At the HSE06 (relaxed in HSE06) level, interstitial H in amorphous In-Ga-O with an In/Ga atomic ratio of 3/1 (180-atom supercell, sample 4, E$_{F}$ at the CBM, referenced to ½H$_{2}$) (remark: a learned potential made the glass; not checked against measurements) shows a formation energy at the most stable site (charge +1) of -1.17 eV, a formation energy at the most stable site (charge -1, counting only the hydride at -1) of 0.96 eV and a formation energy at the most stable site (charge -1, as a hydroxyl beside two trapped electrons) of 0.52 eV. According to HSE06 (relaxed in HSE06), O vacancy in a-InGaZnO$_{4}$ (quench rate 3 K/ps) (168-atom supercell, sample 7, E$_{F}$ at the CBM, referenced to ½O$_{2}$) (remark: a learned potential made the glass; not checked against measurements) has a formation energy at the most stable site (charge +2) of 2.78 eV and a formation energy at the most stable site (charge 0) of 2.38 eV.